fluorinated (1̄11)-oriented slab of monoclinic HfO₂ with 18.3 × 10¹⁴ fluorine atoms per cm², etch step *HfF4 + HCl(g) → *HfF4-Cl + H (on 1 O) (HCl splitting its H-Cl bond), initial bond lengths at one Hf site: Hf–O 1.96, 1.98, 2.22 Å, Hf–F 2.01, 2.05, 2.14, 2.34 Å, cell area 1.31 nm²
functional: r2SCAN+rVV10
remark: the surface is metastable, as it has a lower form
d(Hf–Cl) of the new bond in the product: 2.46 Å